F-terminated m-HfO₂(1̄11) (18.3 F nm⁻²), ligand transfer F* + Hhfac → hfac* + HF, which hands hfac to a top Hf atom (originally bonded to 5 F and 3 O), lateral cell area of 1.31 nm² by rev-vdW-DF2//r2SCAN+rVV10 (remark: not checked against measurements; includes a rearrangement after desorption; the starting site has a lower form; the surface is metastable, as it has a lower form) → desorption energy of the gaseous reaction product -0.04 eV
dimer-reconstructed Si(100)-(2×1) surface with each dimer atom capped by one Cl, etch step (*Si)SiCl3 + Cl(g) → *Si• + SiCl4(g) (Cl• breaking the last Si-Si back bond; once the site has reacted with 2 Cl2), lateral cell area of 1.18 nm² by HSE06-D3(BJ)//r2SCAN+rVV10 (remark: not checked against measurements; includes the strain of a crowded layer; its electronic state is in doubt) → desorption energy of the gaseous reaction product 0.41 eV
a-SiO₂ with 4.1 OH/nm², reaction O-H* + AlMe2(OiPr) → O-AlMe(OiPr)* + CH4 (first ligand exchange), 1.45 nm² slab cell by r2SCAN+rVV10 (remark: not checked against measurements; includes a rearrangement after desorption; one patch of a glass that a learned potential made; the reference surface relaxed to a lower form) → energy cost of desorbing the gaseous product from the surface -0.77 eV
β-Si₃N₄ (0001) surface with NH₂ and NH densities of 6.0 and 6.0 nm⁻², respectively, reaction N-H* + Ir(acac)3 → N-Ir(acac)2* + Hacac (first ligand exchange), 1.50 nm² slab cell by r2SCAN+rVV10 (remark: not checked against measurements) → energy cost of desorbing the gaseous product from the surface 0.91 eV
chlorine-terminated Si(001)-2×1 surface, reaction SiH4(g) + Cl* → H* + SiH3Cl(g) (exchange with a surface group; the two bonds swap partners) at a surface Ge atom next to Si, 2.36 nm² slab cell by ωB97M-V//r2SCAN+rVV10 with a CCSD(T) cluster correction (remark: not checked against measurements; includes a rearrangement after desorption; other bonds change too) → energy cost of desorbing the gaseous product from the surface 0.03 eV
hydroxylated α-Al2O3(1-102), with 4.1 terminal OH and 4.1 bridging OH per nm², etch step *Al + *OH + HBr(g) → *Al-Br + H2O(g) (HBr turning OH into H2O), lateral cell area of 1.22 nm² by r2SCAN+rVV10 (remark: not checked against measurements; a better way to the gas may need less) → desorption energy of the gaseous reaction product 1.60 eV